Q: What does r²SCAN+rVV10 give for LaY2Sb3 (Immm)?
A: The average Bader volume of La is 23.4 Å^3, the average Bader volume of Y is 17.3 Å^3 and the average Bader volume of Sb is 43.3 Å^3.

Task: estimate the r²SCAN+rVV10 result for C$_{5}$H$_{6}$N$_{4}$O (P2$_{1}$).
Answer: average Bader volume of C 8.1 Å^3, average Bader volume of H 4.1 Å^3, average Bader volume of O 14.2 Å^3 and average Bader volume of N 14.7 Å^3

Q: What does r²SCAN+rVV10 give for C$_{8}$H$_{10}$N$_{4}$O$_{2}$ (P2$_{1}$/c)?
A: The average Bader volume of C is 9.7 Å^3, the average Bader volume of H is 3.9 Å^3, the average Bader volume of O is 15.2 Å^3 and the average Bader volume of N is 13.9 Å^3.

Q: What does DFT (r2SCAN) give for WRh$_{2}$Zn (P4/mmm)?
A: The average Bader volume of W is 13.5 Å^3, the average Bader volume of Rh is 15.7 Å^3 and the average Bader volume of Zn is 11.0 Å^3.

Task: estimate the DFT (r2SCAN) result for Ba2Zn3SnGe4 (P-4m2).
Answer: average Bader volume of Ba 26.3 Å^3, average Bader volume of Zn 17.6 Å^3, average Bader volume of Sn 25.3 Å^3 and average Bader volume of Ge 25.4 Å^3

Task: estimate the DFT (r2SCAN) result for Au4ZnIn2Sn3 (P3m1).
Answer: average Bader volume of Au 24.9 Å^3, average Bader volume of Zn 16.3 Å^3, average Bader volume of In 20.9 Å^3 and average Bader volume of Sn 22.9 Å^3

Task: estimate the r²SCAN+U result for CoP2O7 (P21/c).
Answer: average Bader volume of Co 6.6 Å^3, average Bader volume of P 2.8 Å^3 and average Bader volume of O 14.3 Å^3

Task: estimate the DFT (r2SCAN) result for Y4Co2Ga5 (P2/m).
Answer: average Bader volume of Y 16.0 Å^3, average Bader volume of Co 19.0 Å^3 and average Bader volume of Ga 24.3 Å^3

Task: estimate the r²SCAN+rVV10 result for Tl2In3I5 (C2/m).
Answer: average Bader volume of Tl 33.6 Å^3, average Bader volume of In 32.2 Å^3 and average Bader volume of I 49.8 Å^3

Task: estimate the r²SCAN+rVV10 result for C$_{9}$H$_{13}$Cl$_{2}$CoNS$_{2}$ (P-1).
Answer: average Bader volume of N 12.4 Å^3, average Bader volume of H 6.3 Å^3, average Bader volume of Co 10.4 Å^3, average Bader volume of C 9.9 Å^3, average Bader volume of S 22.3 Å^3 and average Bader volume of Cl 30.0 Å^3

Task: estimate the r²SCAN+rVV10 result for C$_{15}$H$_{15}$NSe$_{2}$ (P-1).
Answer: average Bader volume of C 10.4 Å^3, average Bader volume of H 6.2 Å^3, average Bader volume of N 13.3 Å^3 and average Bader volume of Se 29.8 Å^3

Task: estimate the DFT (r2SCAN) result for Mg$_{3}$Pt$_{4}$In (I4/mmm).
Answer: average Bader volume of Mg 5.2 Å^3, average Bader volume of Pt 24.3 Å^3 and average Bader volume of In 15.2 Å^3

Task: estimate the DFT (r2SCAN) result for Ag$_{2}$HgSnF$_{8}$ (P2/m).
Answer: average Bader volume of Ag 20.2 Å^3, average Bader volume of Hg 21.9 Å^3, average Bader volume of Sn 9.4 Å^3 and average Bader volume of F 15.2 Å^3

Q: What does DFT (r2SCAN) give for cesium chromate (Cs$_{2}$CrO$_{4}$) (Pnma)?
A: The average Bader volume of Cs is 34.7 Å^3, the average Bader volume of Cr is 7.1 Å^3 and the average Bader volume of O is 18.2 Å^3.

Q: What does DFT (r2SCAN) give for Nb4W3Mo (Pmmm)?
A: The average Bader volume of Nb is 14.5 Å^3, the average Bader volume of W is 19.4 Å^3 and the average Bader volume of Mo is 17.9 Å^3.

Q: What does r²SCAN+rVV10 give for Rb$_{3}$K$_{3}$MgBr$_{8}$ (R-3m)?
A: The average Bader volume of Rb is 28.6 Å^3, the average Bader volume of K is 22.1 Å^3, the average Bader volume of Mg is 6.2 Å^3 and the average Bader volume of Br is 44.0 Å^3.

Q: What does DFT (r2SCAN) give for Li2Ge4O9 (Pca21)?
A: The average Bader volume of Li is 3.4 Å^3, the average Bader volume of Ge is 7.1 Å^3 and the average Bader volume of O is 15.1 Å^3.

Q: What does DFT (r2SCAN) give for Li$_{3}$Au (Fm-3m)?
A: The average Bader volume of Li is 3.7 Å^3 and the average Bader volume of Au is 50.0 Å^3.

Q: What does DFT (r2SCAN) give for SrTcF6 (R-3m)?
A: The average Bader volume of Sr is 16.8 Å^3, the average Bader volume of Tc is 10.4 Å^3 and the average Bader volume of F is 13.3 Å^3.

Task: estimate the DFT (r2SCAN) result for Y3Ru2Zn3 (Cmcm).
Answer: average Bader volume of Y 16.8 Å^3, average Bader volume of Ru 25.4 Å^3 and average Bader volume of Zn 19.7 Å^3

Task: estimate the r²SCAN+rVV10 result for C$_{12}$H$_{19}$Cl$_{3}$N$_{2}$O (P1).
Answer: average Bader volume of C 8.8 Å^3, average Bader volume of H 5.5 Å^3, average Bader volume of O 15.9 Å^3, average Bader volume of N 11.9 Å^3 and average Bader volume of Cl 31.0 Å^3

Task: estimate the DFT (r2SCAN) result for BaLa$_{3}$Au$_{4}$ (Pm).
Answer: average Bader volume of Ba 27.1 Å^3, average Bader volume of La 24.5 Å^3 and average Bader volume of Au 32.4 Å^3

Q: What does r²SCAN+rVV10 give for Sr$_{3}$CaH$_{4}$Br$_{4}$ (P4mm)?
A: The average Bader volume of Sr is 18.2 Å^3, the average Bader volume of Ca is 14.1 Å^3, the average Bader volume of H is 11.4 Å^3 and the average Bader volume of Br is 33.4 Å^3.

Q: What does DFT (r2SCAN) give for Sr$_{13}$Al$_{6}$Si$_{8}$O (C2/m)?
A: The average Bader volume of Sr is 21.5 Å^3, the average Bader volume of Al is 20.1 Å^3, the average Bader volume of Si is 46.8 Å^3 and the average Bader volume of O is 16.7 Å^3.

Q: What does DFT (r2SCAN) give for Ca$_{5}$Zn$_{6}$ (Cmmm)?
A: The average Bader volume of Ca is 16.5 Å^3 and the average Bader volume of Zn is 32.0 Å^3.

Task: estimate the DFT (r2SCAN) result for La$_{2}$Ni$_{3}$PtSb$_{4}$ (P-4m2).
Answer: average Bader volume of La 22.2 Å^3, average Bader volume of Ni 15.4 Å^3, average Bader volume of Pt 23.1 Å^3 and average Bader volume of Sb 23.9 Å^3

Task: estimate the DFT (r2SCAN) result for DyHg$_{3}$ (P6$_{3}$/mmc).
Answer: average Bader volume of Dy 17.2 Å^3 and average Bader volume of Hg 25.2 Å^3

Q: What does DFT (r2SCAN) give for TiVNi (P4/nmm)?
A: The average Bader volume of Ti is 10.4 Å^3, the average Bader volume of V is 14.7 Å^3 and the average Bader volume of Ni is 15.1 Å^3.

Q: What does DFT (r2SCAN) give for Hf2InC MAX phase (P63/mmc)?
A: The average Bader volume of Hf is 14.2 Å^3, the average Bader volume of In is 27.6 Å^3 and the average Bader volume of C is 14.2 Å^3.

Q: What does DFT (r2SCAN) give for SrAg2Au10 (Fmmm)?
A: The average Bader volume of Sr is 18.2 Å^3, the average Bader volume of Ag is 15.9 Å^3 and the average Bader volume of Au is 20.1 Å^3.

Task: estimate the r²SCAN+rVV10 result for Cs$_{4}$RbNaBi$_{2}$ (P-6m2).
Answer: average Bader volume of Cs 45.7 Å^3, average Bader volume of Rb 33.4 Å^3, average Bader volume of Na 17.2 Å^3 and average Bader volume of Bi 79.6 Å^3

Q: What does r²SCAN+rVV10 give for TlU$_{2}$Se$_{6}$ (Immm)?
A: The average Bader volume of Tl is 30.7 Å^3, the average Bader volume of U is 19.8 Å^3 and the average Bader volume of Se is 28.7 Å^3.